Computed values

Task: estimate the PBEsol+D3 result for the (11-20) facet of lutetium oxyselenide (Lu2O2Se) (space group P-3m1) (5.6 Å slab).
Answer: ionization energy 4.05 eV

Q: What does BLYP give for a neutral Vac(Ca) center (site 2 of 3) in Ag6Ca5Sr (space group P2/m) (24-atom simulation cell)?
A: The electronic density of states near the Fermi level (within about 0.4 eV) is 0.618 states/eV per atom.

Q: What does r2SCAN meta-GGA give for a neutral Vac(Pt) center in PtMg2BaSi (space group I4mm) (pure-element reservoirs, 25-atom supercell)?
A: The energy of formation is 2.37 eV.

Q: What does HSE06 hybrid DFT give for a neutral Vac(Nb) center in AuRuNb6 (space group Pm-3) (32-atom simulation cell)?
A: The electronic density of states near the Fermi level (within about 0.4 eV) is 0.608 states/eV per atom.

Task: estimate the OFR2 result for As substituting for Ge in Sn2GeSi9 (space group P3m1) (1 in 4).
Answer: electronic density of states near the Fermi level (within about 0.4 eV) 0.154 states/eV per atom

Q: What does DFT (PBEsol) give for a (100) film of RhNi3 (about 8 Å thick ({0001} on the underlying hexagonal axes), with Fe for the outermost Ni)?
A: The calculated bandgap energy is 0.00 eV.

Q: What does MS1 give for a W(Si) center in beta-yttrium disilicate (site fraction 1/6)?
A: The net magnetic moment of the simulation cell (spin only) is 2 Bohr magnetons and the largest single-site spin moment (m_max) is 1.423 Bohr magnetons.

Task: estimate the DFT (PBEsol) result for the Al2Ag2Sr(100) surface (space group I4/mmm) (6.5 Å slab).
Answer: work function 3.46 eV